{"compound": "Zr2TiZn", "space_group": "P42/mmc", "method": "PET-MAD-S 1.6 (machine-learned potential)", "incompressibility [GPa]": 93}
{"compound": "CaHfSb", "space_group": "P4/nmm, no. 129", "method": "PET-OMat-S (machine-learned potential)", "incompressibility [GPa]": 61}
{"compound": "NbIrZn", "space_group": "P-6m2, no. 187", "method": "PET-MAD-S 1.6 (machine-learned potential)", "incompressibility [GPa]": 197}
{"compound": "Ti3Mo2", "space_group": "R-3m", "method": "hybrid DFT (HSE06)", "incompressibility [GPa]": 166}
{"compound": "V5Cu", "space_group": "Cmmm, no. 65", "method": "PET-OMat-S (machine-learned potential)", "incompressibility [GPa]": 165}
{"compound": "Cs5H4F", "space_group": "R-3m", "method": "DFT (PBEsol)", "incompressibility [GPa]": 12}
{"compound": "K2CdBr4", "space_group": "C2/m", "method": "vdW-DF2", "incompressibility [GPa]": 17}
{"compound": "CaInGa2", "space_group": "Cmcm, no. 63", "method": "SevenNet-0 (machine-learned potential)", "incompressibility [GPa]": 40}